Calculated properties

DFT-PBEsol predicts that polar orthorhombic (Pca21) HfO2 with uncompensated vacancies on 1.56% of the O sites ((001) film at +2% biaxial strain, Hf32O63 cell, uniform polarization reversal with oxygen crossing the cation planes, through Pbcm) (remark: not checked against measurements) has a barrier height for polarization switching of 157.2 meV per formula unit, an energy of the switched state relative to the initial state, with the dopant sites unchanged of -0.1 meV per formula unit and a spontaneous polarisation along c, taken as half the switched charge of 69.1 μC cm⁻².
r2SCAN+rVV10 gives Yb-substituted wurtzite AlN (8.33% cation-site substitution) (stress-free, one quasi-random Al44Yb4N48 cell, uniform polarization reversal through the layered hexagonal structure) (remark: not checked against measurements) a barrier height for polarization switching of 208.3 meV per formula unit, an energy of the switched state relative to the initial state, with the dopant sites unchanged of 0.4 meV per formula unit and a spontaneous polarisation along c, taken as half the switched charge of 127.7 μC cm⁻².